Calculated properties

Task: estimate the PBEsol with a finer k-mesh on r²SCAN+rVV10 geometries result for a shorted capacitor of wurtzite AlN (0001) between Ni-ended NiSi2(001) electrodes (8 cation planes thick, fluorite-type NiSi2 strained to fit the film, abrupt single-domain model, polarized from bottom to top, with one N vacancy in the outermost layer at the bottom interface, one per 75 Å², neutral cell) (remark: not checked against measurements; an electrode reconstructed).
Answer: vacancy formation energy (relative to N2 at 0 K, uncorrected) 2.75 eV

Task: estimate the r²SCAN ΔSCF on r²SCAN+rVV10 geometries result for a Cl atom (in Cl2OS; bonded to S; Cl-S 2.06 Å) of reacted SOCl2 (turned into CH3Cl2OS (with CH3 from the slab, on Si)) on α-cristobalite SiO2(101) slab terminated by 2.4 Me3SiO and 2.4 OH groups per nm² of surface (coverage = 0.61/nm2) (remark: not checked against measurements; one of several forms of this termination; other products may be lower; less sure, as electrons probably drifted into a level that the hole pulls down).
Answer: core-level Cl 2p3/2 binding-energy shift (relative to Cl bonded to S in gaseous SOCl2) -1.51 eV and final-state (screening) part of the Cl 2p3/2 shift (relative to Cl bonded to S in gaseous SOCl2) -1.04 eV

Task: estimate the RPBE//rev-vdW-DF2 result for the dissociation of adsorbed CCF3 into adsorbed CCF2 and F on Rh(100) (remark: not checked against measurements).
Answer: reaction energy (each species adsorbed separately) 0.22 eV

Task: estimate the ωB97M-V//r²SCAN+rVV10 result for the reaction O-H* + O-Zr(NMe2)3* → (O)2Zr(NMe2)2* + HNMe2 (later ligand exchange; following O-H* + Zr(NMe2)4 → O-Zr(NMe2)3* + HNMe2; the grafted Zr is bonded to two O of the surface) on hydroxylated monoclinic-phase HfO2 (-111), OH site density 2.3 per nm² terminal plus 2.3 per nm² bridging (surface supercell of 1.31 nm²) (remark: r2SCAN+rVV10 missed its lab check on barriers; other bonds change too).
Answer: reverse barrier (from the adsorbed products) 0.88 eV

Q: What does HSE06 on r²SCAN geometries give for an In atom (neighbours O at 2.07, 2.08, 2.08, 2.16 and 2.17 Å; nearest metal Ga at 3.05 Å; 2.6 Å from the defect) at an O vacancy holding one H (charge 0; as H on metal; the missing O was bonded to 3 In and 1 Zn; nearest metals Zn at 1.8 Å, In at 2.2 Å, In at 2.4 Å, In at 2.6 Å and Zn at 3.0 Å) in InGaZnO4 in the amorphous state (remark: a learned potential made the glass; it may ionize in a larger cell; this form is never the stable one in HSE06)?
A: The net s spin on the atom (in its PAW sphere) is 0.006 electrons, the net p spin on the atom (in its PAW sphere) is 0.003 electrons and the net d spin on the atom (in its PAW sphere) is 0.001 electrons.

Task: estimate the r2SCAN result for P on Te's site next to a vacancy of Te in zinc-blende CdTe in F-43m (charge +1, Cs symmetry, atom: the defect's P, with 4 Cd as neighbours).
Answer: on-site force constant (stiffest axis, with all other atoms held) 11.3 eV/Å², on-site force constant (middle axis, with all other atoms held) 9.91 eV/Å² and on-site force constant (softest axis, with all other atoms held) 7.58 eV/Å²

Task: estimate the HISS result for an O vacancy with added 2 H near the interface of amorphous HfO2 on amorphous SiO2 (2.7 Å into the amorphous HfO2 from interface 1) (remark: one site in one model; the passivant doesn't stay bonded at the defect; the same calculation in HSE06 missed its lab check).
Answer: transition level above valence band of amorphous HfO2 (+4/+2) 3.16 eV

Q: What does ωB97M-V/SMD//B3LYP-D4 give for Ti-O scission by HO2⁻(aq) (no O-O scission in the anion, TiO2 modeled as the cluster Ti(OH)3-OTi(OH)3) (3 extra explicit H2O, [etchant] = 1 M, incoming ligand coordinates to the metal first) (remark: this method missed its lab check; the metal has fewer neighbors than in many solids, so may react far more easily than its film; the metal may hold too few waters; ωB97M-V's barriers on metals are below measured ones; forms with a further bridge, which can be much lower, were left out)?
A: The Gibbs energy barrier at 25 °C (largest rise from the reactants or any minimum reached first) is 33.6 kJ/mol and the log10 of the Eyring rate per bond in s⁻¹ (25 °C, 1 mol/L of etchant) is 6.9.

Task: estimate the r²SCAN on HSE06 geometries result for Mg-site Tc in MgO (magnesium oxide) in Fm-3m (charge +1, spin 1, about D4h symmetry, nucleus: Mg with 6 O at 2.07 to 2.14 Å, 3.02 Å from the atom with the most spin, mean of 8 alike).
Answer: quadrupole coupling eQVzz/h of ²⁵Mg -1.44 MHz and net spin on the atom (in its Voronoi cell) 0.002 electrons

Task: estimate the rev-vdW-DF2 result for SiH2CH3 adsorbed on Si-terminated NbSi2(10-12) precovered with 3.9 N(CH3)2 per nm² (1.53 nm² cell) (remark: the surface itself rearranges).
Answer: net Bader charge on the adsorbate -0.48 e, work function change on adsorption -0.09 eV and highest harmonic wavenumber of the adsorbate 3032 cm-1

Task: estimate the ωB97M-V/SMD//B3LYP-D4 result for the aqueous cleavage of the Si-Ge bond of SiH2(GeH3)-GeH3 (a cluster model of SiGe) by HF2⁻ (4 further explicit waters, etchant at 1 mol/L, associative path) (remark: this method missed its lab check; ωB97M-V's barriers for Ge and SiGe are far above those from measured etch rates).
Answer: gas-phase electronic part of the Gibbs energy barrier at 25 °C 9.9 kJ/mol, continuum solvation part of the Gibbs energy barrier at 25 °C 23.6 kJ/mol, zero-point part of the Gibbs energy barrier at 25 °C -1.4 kJ/mol, thermal enthalpy part of the Gibbs energy barrier at 25 °C 1.1 kJ/mol and entropic (-TΔS) part of the Gibbs energy barrier at 25 °C 47.5 kJ/mol

Task: estimate the r²SCAN+rVV10 result for Fe_4/β-Si3N4(10-10) with surface NH2 and NH densities of 4.5 and 4.5 nm⁻², respectively (adsorption only, no surface reaction) (remark: this method missed its lab check; an atom lies within the surface; rests on an intact structure that is metastable against reacting with the surface; the flat form may be barely stable, or a saddle; the flat form isn't level).
Answer: energy of the heaped or upright form less the flat-lying form -0.63 eV

Q: What does PBEsol on HSE06 geometries give for Pt on Si's site next to Sb on Si's site in diamond cubic Si in Fd-3m (charge 0, spin 1/2, about Cs symmetry, nucleus: Sb with 3 Si at 2.52 to 2.53 Å and 1 Pt at 2.55 Å, part of the defect, 2.55 Å from the atom with the most spin)?
A: The quadrupole coupling eQVzz/h of ¹²¹Sb is 295 MHz and the net spin on the atom (in its Voronoi cell) is 0.018 electrons.

Q: What does optB88-vdW on rev-vdW-DF2 geometries give for an ordered monolayer of the alkyne C14H26 (Ge-H* + R-C≡CH → Ge-CH=CHR*, R = dodecyl) on Ge(111) surface whose outermost atoms are each bonded to one terminal H (4.81 × 10¹⁴ molecules/cm², 2 per cell) (remark: not checked against measurements)?
A: The reaction energy per molecule (from the uncoated surface and the gas, negative if favourable) is -3.35 eV.

Task: estimate the r²SCAN ΔSCF on r²SCAN+rVV10 geometries result for a surface O atom (bonded to 2 H and Ta; donating an H bond to Cl; 2.0 Å below the adsorbate-free surface's top heavy atom) beside the adsorbed product of the step O-H* + TaCl5 → O-TaCl4* + HCl on amorphous Ta2O5 with 4.7 OH groups/nm² (coverage = 0.79/nm2) (remark: its lab check passed, but had no case like this; one small patch, and a learned potential made the glass; the surface is metastable, as it has a lower form; the product may have lower forms).
Answer: core-level O 1s binding energy (from the vacuum level of the adsorbate-free surface, calibrated to one measured line) 538.57 eV, core-level O 1s binding-energy shift (relative to the substrate's own line) 3.34 eV, initial-state part of the O 1s shift (relative to the substrate's own line) 1.36 eV and final-state (screening) part of the O 1s shift (relative to the substrate's own line) 1.98 eV

Task: estimate the DD-PBE0 on HSE06 geometries result for F on O's site next to F on O's site in HfZrO4 in Pc (polar orthorhombic phase, Hf and Zr in alternate (001) planes, charge +1, spin 1/2, on the O site with 1 Hf and 2 Zr at a mean 2.11 Å and the O site with 2 Hf and 1 Zr at a mean 2.11 Å, about C1 symmetry, nucleus: Zr with 7 O at 2.03 to 2.30 Å, 3.47 Å from the atom with the most spin) (remark: hardly checked against measurements for such a metal; this charge is never the stable one; the orbital term is left out, and may be large; the isotropic part lacks core polarization).
Answer: axial ⁹¹Zr hyperfine coupling b (A∥ = a + 2b) 0.64 MHz

Task: estimate the PBEsol on r²SCAN geometries result for Al-site Li in IrAl in Pm-3m (remark: not checked against measurements; may not be converged with the cell's size).
Answer: solution energy (against bulk Li and bulk Al) -0.06 eV

Q: What does HSE06 give for a pair made of Si-site Ge and Si-site Be in 4H-silicon carbide (4H polytype, charge -1, spin 1/2, on the hexagonal site of Si and the hexagonal site of Si, about C1 symmetry, nucleus: C with 3 Si at 1.85 to 1.86 Å, with the most spin)?
A: The isotropic ¹³C hyperfine coupling a is 73.6 MHz, the axial ¹³C hyperfine coupling b (A∥ = a + 2b) is 50.6 MHz, the net spin on the atom (in its Voronoi cell) is 0.546 electrons, the net s spin on the atom (in its PAW sphere) is 0.020 electrons and the net p spin on the atom (in its PAW sphere) is 0.286 electrons.

Task: estimate the r²SCAN ΔSCF on HSE06 geometries result for an added N atom (bonded to 1 H at 1.02 Å and 3 In at 2.14 to 2.18 Å; 1.2 Å into the amorphous InGaZnO4 from the interface) at an O vacancy with added NH (charge 0; 1.6 Å into the amorphous InGaZnO4 from the interface) in a stack of bilayer of a-SiO2 on top of a-InGaZnO4 (remark: atoms' shifts narrowly missed their lab check; one small model of the interface).
Answer: core-level N 1s binding energy (from the valence band maximum of amorphous InGaZnO4, calibrated to one measured line) 395.89 eV

Task: estimate the optB88-vdW//rev-vdW-DF2 result for the reaction IrH(PF3)4* → Ir(PF3)4* + H* on Ir(111) precovered with 5.6 NH per nm² (1.61 nm² cell) (remark: the same calculation in rev-vdW-DF2 missed its lab check on clean surfaces' barriers; the layer has a lower arrangement that the search missed; the search may have missed a lower arrangement of the layer).
Answer: activation barrier from the adsorbed reactant 0.49 eV and energy of the transition state relative to the gas-phase reactant -0.54 eV

Task: estimate the harmonic transition-state theory on r²SCAN+rVV10//rev-vdW-DF2 result for the reaction Al(CH3)Cl* → AlCl* + CH3* on Al/Cu-terminated η2-CuAl(001) (axes b < c < a) (remark: the same calculation in rev-vdW-DF2 missed its lab check on barriers).
Answer: log10 of the forward rate constant in s⁻¹ (200 °C) 3.7, log10 of the forward rate constant in s⁻¹ (300 °C) 5.3, log10 of the forward rate constant in s⁻¹ (400 °C) 6.4 and log10 of the backward rate constant in s⁻¹ (300 °C, per site at unit coverages) 7.0

Task: estimate the DD-PBE0 result for a N2 molecule at an interstitial site in amorphous InGaZnO with an In:Ga:Zn ratio of 3:2:1 (remark: a learned potential made the glass; not checked against measurements; a lower hop is often missed; one hop doesn't show how mobile it is).
Answer: standard deviation over sites beside voids of the lowest single-hop barrier (charge 0, N2 moves to another place) 0.85 eV

Q: What does DD-RSH-CAM give for interstitial Pt in Ta3N5 in Cmcm (remark: a lower state may be missing; a further charge may be stable; a charge may not be stable; this method missed its lab check)?
A: The highest stable charge is 4 e.

Q: What does r²SCAN on HSE06 geometries give for a pair made of O-site N and Zr-site Hf in monoclinic zirconia in P21/c (charge 0, spin 1/2, on the O site with 3 Zr at a mean 2.09 Å, about C1 symmetry, nucleus: O with 3 Zr at 2.04 to 2.17 Å, 2.79 Å from the atom with the most spin) (remark: this charge is never the stable one; in a test radical the isotropic part was over 25% off the all-electron value)?
A: The isotropic ¹⁷O hyperfine coupling a is -13.4 MHz and the axial ¹⁷O hyperfine coupling b (A∥ = a + 2b) is -6.41 MHz.

Q: What does r²SCAN ΔSCF on r²SCAN+rVV10 geometries give for a C atom (in C2H6In; bonded to 3 H and In; one of 2 alike) of the adsorbed product of the step InMe3 → InMe2* + Me* on pristine wurtzite ZnO(10-10) (coverage = 0.75/nm2) (remark: its lab check passed, but had no case like this; the product may have lower forms)?
A: The core-level C 1s binding energy (from the vacuum level of the adsorbate-free surface, calibrated to one measured line) is 289.04 eV.

Q: What does HSE06 ΔSCF on r²SCAN+rVV10 geometries give for a C atom (in a molecule with no bond to the surface; bonded to 3 H and Si; one of 3 alike) of intact adsorbed SiMe3(OMe) on hydroxyl-terminated α-Al2O3(0001) at a bridging OH coverage of 15.3 nm⁻² (coverage = 0.73/nm2) (remark: its lab check passed, but had no case like this)?
A: The core-level C 1s binding energy (from the vacuum level of the adsorbate-free surface, calibrated to one measured line) is 289.03 eV.

Q: What does G0W0@ωB97X-D3(BJ)//ωB97X-D3(BJ) give for gaseous Se(OH)2 (name: dihydroxoselenium)?
A: The binding energy of occupied level 7 (counted from the highest, with levels of like energy grouped) is 18.0 eV.

Task: estimate the rev-vdW-DF2//r²SCAN+rVV10 result for the ligand transfer F* + B(CH3)3 → CH3* + BF(CH3)2, which hands CH3 to a top Ga atom (originally bonded to 5 F) on GaF3(01-12) at its fivefold site (2.01 nm² cell) (remark: r2SCAN+rVV10 missed its lab check on barriers; a lower path may exist; a more strongly bound state lies off this path).
Answer: overall barrier (largest rise from any state to a later one, desorption included) 0.90 eV

Q: What does r²SCAN+rVV10 give for one triplet O2 molecule in MgSiO3 in the amorphous state (at one cell's bottleneck, in a ring of 3 Mg, 2 Si and 5 O atoms, centred 1.54 Å from the nearest atom of the undisturbed glass, closest contact O to Mg 1.97 Å) (remark: not checked against measurements; a learned potential made the glass; bonds of the glass change; the search can miss sites where the gas takes an electron or reacts; the gas is partly an ion, which semilocal DFT favours; a lower path may be missing)?
A: The barrier to permeation (highest point of the easiest path through the glass, relative to the free gas) is 2.97 eV, the barrier to diffusion (highest point of the easiest path through the glass, relative to the lowest site) is 2.98 eV and the zero-point correction to the barrier to permeation is 0.07 eV.

Task: estimate the r2SCAN result for CuAl2 (copper dialuminide) in I4/mcm (C16-type structure, tensile axis [001], uniaxial stress state).
Answer: distance between the Cu-Cu neighbours that the load stretches most (at 6.9% tensile strain) 2.569 Å and distance between the Cu-Cu neighbours that the load stretches most (at 7.5% tensile strain) 2.584 Å

Q: What does r2SCAN give for an isolated 1.12 nm thick (110) slab of W (tungsten) in Im-3m (thickness: 5 atomic layers, adsorbate: F (ordered, top side only), coverage: 7 atoms/nm²)?
A: The density of states at the Fermi level (per atom of the conductor) is 0.572 states/(eV atom).